{"formula": "monoclinic K2Ni(CO3)2·4H2O", "sg": "P21/c, monoclinic", "xc": "r2SCAN+U+rVV10", "K0 [GPa]": 32}
{"formula": "orthorhombic Na2Sb(SO4)F3", "sg": "Cmce, orthorhombic", "xc": "r2SCAN", "K0 [GPa]": 36}
{"formula": "CaHPO4", "sg": "P1", "xc": "r2SCAN", "K0 [GPa]": 80}
{"formula": "hexagonal close-packed osmium", "xc": "r2SCAN", "K0 [GPa]": 431, "expt.": "bulk modulus = 373 GPa (hcp, 298 K, annealed)"}
{"formula": "triclinic strontium vanadium molybdenum oxide SrVMoO6", "sg": "P1, triclinic", "xc": "r2SCAN+U", "K0 [GPa]": 96}
{"formula": "tetragonal intermetallic RhPt2Zn3", "sg": "P4/mmm, tetragonal", "xc": "r2SCAN", "K0 [GPa]": 199}
{"formula": "Co2RuGa3", "sg": "P4/mmm", "xc": "r2SCAN", "K0 [GPa]": 181}
{"formula": "hexagonal scandium iridium gallium silicide Sc3IrGa3Si2", "sg": "P-62m, hexagonal", "xc": "r2SCAN", "K0 [GPa]": 119}
{"formula": "C4H4Li2O6", "sg": "C2221", "xc": "r2SCAN+rVV10", "K0 [GPa]": 34}
{"formula": "monoclinic nickel gold aluminum oxide NiAu2AlO6", "sg": "C2/c, monoclinic", "xc": "r2SCAN+U", "K0 [GPa]": 164}
{"formula": "hexagonal intermetallic Y3Mg3Rh2Ga", "sg": "P-62m, hexagonal", "xc": "r2SCAN", "K0 [GPa]": 76}
{"formula": "monoclinic samarium tin fluoride SmSnF7", "sg": "P21/c, monoclinic", "xc": "r2SCAN", "K0 [GPa]": 49}
{"formula": "tetragonal iron gallium germanide Fe5GaGe2", "sg": "I4/mmm, tetragonal", "xc": "r2SCAN", "K0 [GPa]": 134}
{"formula": "La4Sc", "sg": "I4/mmm", "xc": "r2SCAN", "K0 [GPa]": 26}
{"formula": "orthorhombic intermetallic SrCu2Zn5", "sg": "Immm, orthorhombic", "xc": "r2SCAN", "K0 [GPa]": 65}
{"formula": "Li4TaO5", "sg": "I4/m", "xc": "r2SCAN", "K0 [GPa]": 92}